{"compound": "β-ZrF4(100) surface", "system": "ligand transfer F* + AlCl(CH3)2 → Cl* + AlF(CH3)2, which hands Cl to a top Zr atom (originally bonded to 6 F), cell area 1.54 nm²", "method": "r²SCAN+rVV10", "Cl-Zr distance at the transition state (a bond that the reaction forms) [Å]": 2.45, "Al-F distance at the transition state (a bond that the reaction forms) [Å]": 1.81, "Al-Cl distance at the transition state (a bond that the reaction breaks) [Å]": 2.70, "F-Zr distance at the transition state (a bond that the reaction breaks) [Å]": 2.14, "lower bound on the transition state's imaginary frequency [cm-1]": 116}